Ru substituting for Si at the (101) twin boundary in C54 TiSi2, one solute atom per 0.80 nm², with a the shortest axis and c the longest | RPBE (remark: not checked against measurements) | impurity segregation energy at the most favourable site with respect to a substitutional lattice site in bulk TiSi2 (negative = exothermic): -0.95 eV